[MACE-MPA-0 (machine-learned potential)] Ta3CN2 in Imm2, #44, +2% biaxial strain in the (001) plane: energy relative to the unstrained cell = 10.79 meV/atom, mean in-plane stress, positive in tension = 7.366 GPa
[rigid-ion Morse (force field)] Li2NiZrO4 in C2/m, #12, -2.4% uniaxial strain along [010]: energy relative to the unstrained cell = 4.826 meV/atom, uniaxial stress, positive in tension = -6.401 GPa
[DFT-LDA] γ-H2CdO2, -1% uniaxial strain along [100]: energy relative to the unstrained cell = 0.141 meV/atom, uniaxial stress, positive in tension = -0.359 GPa
[Tersoff (force field)] 4H-Ge in P63/mmc, +2.25% biaxial strain in the (0001) plane: energy relative to the unstrained cell = 12.60 meV/atom, mean in-plane stress, positive in tension = 3.807 GPa
[PW91] ordered Na0.5Li0.5C in Imm2, #44, +3% biaxial strain in the (010) plane: energy relative to the unstrained cell = 3.470 meV/atom, mean in-plane stress, positive in tension = 1.203 GPa
[DFT (PBEsol)] InScO3 in P3m1, +2.4% biaxial strain in the (11-20) plane: energy relative to the unstrained cell = 7.807 meV/atom, mean in-plane stress, positive in tension = 4.567 GPa
[PET-OMAD-S (machine-learned potential)] In4N3As in Amm2, +2% biaxial strain in the (010) plane: energy relative to the unstrained cell = 6.796 meV/atom, mean in-plane stress, positive in tension = 2.958 GPa
[DFT (PBEsol)] Ga8P7As in R3, +2% biaxial strain in the (0001) plane: energy relative to the unstrained cell = 7.302 meV/atom, mean in-plane stress, positive in tension = 3.201 GPa
[r2SCAN meta-GGA] ordered Si0.125Ge0.875 in Pmm2, #25, +2% biaxial strain in the (100) plane: energy relative to the unstrained cell = 9.769 meV/atom, mean in-plane stress, positive in tension = 3.401 GPa
[DFT (PBE)] K5RbS6 in Amm2, #38, -4.5% biaxial strain in the (100) plane, other dimensions held: energy relative to the unstrained cell = 20.34 meV/atom, mean in-plane stress, positive in tension = -2.477 GPa
[MACE-MPA-0 (machine-learned potential)] Zn6GaAl3O12 in Cm, #8, -1% uniaxial strain along [001]: energy relative to the unstrained cell = 0.426 meV/atom, uniaxial stress, positive in tension = -1.230 GPa
[WC] Cs2AgSbI6 in P4/mmm, #123, +3.6% biaxial strain in the (100) plane (remark: doubtful): energy relative to the unstrained cell = 12.14 meV/atom